Computed values

At the PET-OMAD-S (machine-learned potential) level, Cs6CdZnBr10 (I-42m) shows a bulk modulus of 11 GPa.
According to PET-OMAD-S (machine-learned potential), Y3Sc2InSb6 (No. 156) has a bulk modulus of 62 GPa.
According to LDA, K2AgI3 (P-3m1) has a bulk modulus of 25 GPa.
Measurements on SnTe (Fm-3m) find a bulk modulus of 43.3 GPa (cubic, single crystal, 250 K, from single-crystal elastic constants). At the rev-vdW-DF2 level, rock-salt tin telluride (No. 225) shows a bulk modulus of 40 GPa.
At the r2SCAN+D3(BJ) level, Ga4TeSeS2 (No. 156) shows a bulk modulus of 31 GPa.
At the PET-OMat-S (machine-learned potential) level, VNiGeSi (No. 31) shows a bulk modulus of 155 GPa.
At the PBE level, ZrVF6 (No. 225) shows a bulk modulus of 79 GPa.
At the PBEsol level, LiTi2N3 (Cmcm) shows a bulk modulus of 141 GPa.
According to r2SCAN, pyrite-type OsS2 (Pa-3) has a bulk modulus of 210 GPa.
According to GFN1-xTB (tight binding), ordered Sn0.0625Ge0.0625Si0.875 (No. 111) has a bulk modulus of 83 GPa.
At the PET-OMat-S (machine-learned potential) level, MgCo2O3 (No. 156) shows a bulk modulus of 120 GPa.
At the SevenNet-l3i5+D3(BJ) (machine-learned potential) level, Zr2FeSe2S2 (Cm) shows a bulk modulus of 66 GPa.